DFT results

r2SCAN shifted to the HSE06 gap predicts that silver plumbite [C2/c, No. 15] has a refractive index at 589 nm nearly normal to the bc plane of 2.65, a refractive index at 589 nm at 10° to the c axis of 2.72 and a refractive index nb at 589 nm of 2.74.
r2SCAN shifted to the HSE06 gap with spin–orbit coupling gives NaSrBi [P-62m, No. 189] a no(589 nm) of 3.61 and an index of refraction along c at a wavelength of 589 nm of 3.19.
r2SCAN shifted to the HSE06 gap predicts that Na3Sc3HfO8 [R-3m, No. 166] has a no(589 nm) of 1.91 and an index of refraction along c at a wavelength of 589 nm of 1.77.
r2SCAN+rVV10 shifted to the HSE06 gap predicts that ZnRu(NH3)4(NO)(OH)Cl4 [Cmc21, No. 36] has an index of refraction for a-polarized light (589 nm) of 1.71, a refractive index nb at 589 nm of 1.92 and an index of refraction along c at a wavelength of 589 nm of 1.87.
r2SCAN+rVV10 shifted to the HSE06 gap gives CrAmO6 [C2, No. 5] a refractive index at 589 nm at 39° to the c axis of 2.03, a refractive index at 589 nm in a direction 35° from the a axis of 2.50 and a refractive index nb at 589 nm of 2.60.
r2SCAN+U shifted to the HSE06 gap gives orthorhombic samarium manganite an index of refraction for a-polarized light (589 nm) of 2.45, a refractive index nb at 589 nm of 2.34 and an index of refraction along c at a wavelength of 589 nm of 2.55.
r2SCAN+rVV10 shifted to the HSE06 gap predicts that Ba2TiS4 [I4/mmm, No. 139] has a no(589 nm) of 3.75 and an index of refraction along c at a wavelength of 589 nm of 3.39.
r2SCAN+U shifted to the HSE06 gap gives YBi2MnO6 [P1, No. 1] a refractive index at 589 nm at 53° to the c axis of 2.19, a n(589 nm) at 31° from the b axis of 2.34 and a refractive index at 589 nm in a direction 32° from the a axis of 2.36.